{"formula": "In dangling bond (backed by two As and one O) with Si in place of the In near the interface of HfO2 on In-terminated InAs(001)", "case": "distance into InAs from interface 1: 0.2 Å (upper cation-terminated (001) face of InAs, HfO₂ overlayer)", "xc": "HISS", "remark": "one site in one model; one charge is only metastable; the same calculation in HSE06 missed its lab check", "Et − Ev (+1/0), InAs [eV]": 1.10}
{"formula": "In on As's site near the interface of Al2O3 on In-terminated InAs(001)", "case": "5.1 Å into the InAs from interface 1, the upper cation-terminated (001) face of InAs against Al2O3, at a site bonded to 4 In", "xc": "HISS", "remark": "one site in one model; one charge is only metastable; the same calculation in HSE06 missed its lab check", "Et − Ev (-1/-2), InAs [eV]": 1.04}